First-principles data

Within r2SCAN, the (010) surface of Cu2GeTeSe2 (Imm2) is found to have an E_surf of 0.35 J/m2.